Ba6Al2Se9 (space group I4/m) by r²SCAN+rVV10 → atomic volume 31 Å³/atom
KMg3Pd(AsO4)3 (space group C2/c) by r²SCAN → bulk modulus B 110 GPa
Sc3CuZn2N (space group P4/nmm) by r²SCAN → heat of formation -0.8 eV per atom
Au2Ti6N5 (space group P4/mmm) by r²SCAN → calculated bandgap 0.0 eV
BiZr7W16O64 (space group R3) by r²SCAN → heat of formation -2.6 eV per atom
YB2C2 (space group P4/mbm) by r²SCAN → atomic volume 10 Å³/atom
NaSnP (space group R3m) by r²SCAN+rVV10 → bulk modulus B 36 GPa
W3Ni4Pt2 (space group C2/m) by r²SCAN → heat of formation -0.2 eV per atom
CsCuNpS3 (space group Cmcm) by HSE → calculated bandgap 2.0 eV
Ti15P2S31 (space group R3m) by HSE06+D3 → heat of formation -1.3 eV per atom
Ba2AuO3 (space group Immm) by r²SCAN+rVV10 → heat of formation -2.1 eV per atom
Sc6Sn2B (space group Fm-3m) by r²SCAN → atomic volume 21 Å³/atom
Ge (space group P43212), (201) surface by r²SCAN (remark: may be polar) → specific surface energy 0.9 J/m2; vs experiment: Ge (Fd-3m): surface energy = 1.06 J/m² ({111} implied)
LuZnGaO4 (space group P4_122), (100) slab by r²SCAN → specific surface energy 1.3 J/m2
CoAl2 (space group Fm-3m) by r²SCAN → bulk modulus B 127 GPa
CsLiAl2Te2Se2 (space group C2/m) by r²SCAN+rVV10 → calculated direct gap Eg^dir 2.64 eV
Li4Sc3Zr7Co8Cu3Sn6Sb4 (space group Cm), (010) slab, no spin by r²SCAN → E_vac − EF 3.6 eV
PbSbTeSeI (space group R-3m) by r²SCAN+rVV10 → heat of formation -0.4 eV per atom
Lu3AlS6 (space group Ia-3) by r²SCAN → heat of formation -2.0 eV per atom
La7Cu8GaO16 (space group C2/m) by r²SCANh → heat of formation -2.4 eV per atom
antiperovskite Ni3InN, (100) slab by r²SCAN (remark: on the NiIn side of (100), nearest to Ni) → r2SCAN activation energy for dissociation of adsorbed CO2 0.47 eV, r2SCAN TS energy for CO2 dissociation relative to the gas-phase molecule and clean surface 0.40 eV, dissociative chemisorption energy of CO2 with fragments on neighbouring sites at the r²SCAN level -0.17 eV
Ag3NSeO3 (space group R3c) by HSE → net magnetization 0.0 Bohr magnetons per atom
cesium tin(IV) iodide double perovskite, ion: I, by: vacancy, directions: 1 by a search for hops corrected in HSE06 (with a learned potential, which alone relaxed some or all structures) (remark: here with no correction for the supercell's size) → Em(V_I) along the lowest-barrier path (HSE06) 0.60 eV
TlIn15Sn16O56 (space group R-3m) by r²SCAN → atomic volume 12 Å³/atom